DFT results

cubic AgIr₃ intermetallic [Pm-3m, #221]; GGA-PBEsol (remark: doubtful: it includes the strain energy of another functional's geometry); mixing enthalpy (reference states: Ir and Ag, both in space group Fm-3m) 490.2 meV per atom
tetragonal AgIr intermetallic [P4/mmm, #123]; r²SCAN (remark: doubtful: it includes the strain energy of another functional's geometry); mixing enthalpy (reference states: Ir and Ag, both in space group Fm-3m) 555.1 meV per atom